Simulation summary

formula, symmetry, case, theory, quadrupole coupling eQVzz/h of ¹⁴N [MHz], net spin on the atom (in its Voronoi cell) [electrons]
wurtzite aluminum nitride, "P63mc, no. 186", "antisite Al on the N sublattice (Al_N), charge 0, spin 1, about C3v symmetry, nucleus: N with 4 Al at 1.86 to 1.92 Å, 3.4 Å from the atom with the most spin, mean of 3 alike", r2SCAN on HSE06 geometries, -0.50, 0.019
wurtzite gallium nitride, "P63mc, no. 186", "antisite N on the Ga sublattice (N_Ga), charge -1, spin 1/2, about Cs symmetry, nucleus: N with 2 N at 1.46 Å, part of the defect and with the most spin", r2SCAN on HSE06 geometries, 4.52, 0.668